Computed values

revPBE predicts that CoH5LiSc (space group P4/nmm) has a computed gap between filled and empty levels of 0.198 eV.
LDA predicts that a (001)-oriented Al2CoRu surface (space group P2_1) (film 9.3 angstroms in thickness) has a work function of 4.78 eV.
r2SCAN gives Si substituting for Al (next to 8 Al and 4 Mo) in NbMoAl6 (space group P4/mmm) (1 in 24) (remark: doubtful: it includes the strain energy of another functional's geometry) a substitution energy of 0.58 eV.
PBE gives a neutral missing potassium atom in CrKO2 (space group C2/m) (32 atoms per supercell) a computed widest gap near the Fermi level of 1.465 eV and a computed gap between filled and empty levels of 0.000 eV.
PBEsol predicts that a (100)-oriented Al3As4In surface (space group I4/mmm) (film 8.1 angstroms in thickness) has a mean distance to the nearest neighbour of 2.589 Å, a distance between the film's outermost nuclei of 5.734 Å and a shortest distance between two atoms of 2.499 Å.
PBEsol gives the (10-11) surface of Ag4Al (space group R-3m) (5.0 Å film) a surface energy of 1.07 J/m2.
PBEsol predicts that a (110)-oriented zinc-blende GeSi surface (slab thickness 5.9 Å, H-passivated) has an electron affinity of 3.23 eV.
r2SCAN+rVV10 gives a 2D sheet of alpha-MoTe2 (1 layer thick) (remark: doubtful: two programs disagree under rev-vdW-DF2) a hole mass (harmonic mean over directions) of 0.626 m_e.
PET-MAD-S 1.6 (machine-learned potential) predicts that Ga4LiNa3S8 (space group P-4) has a formation energy of -1.16 eV/atom.
PBE predicts that CaBe2AsP (space group C2/m) (remark: doubtful) has a mean electronic relative permittivity of 10.02 and a long-wavelength refractive index (mean over directions) of 3.166.
PBE gives B27 SiTi a density of states within about 0.4 eV of the Fermi level of 0.423 states/eV per atom.
PBEsol predicts that Nb2InC MAX phase (space group P63/mmc) has a density of states within about 0.4 eV of the Fermi level of 0.435 states/eV per atom.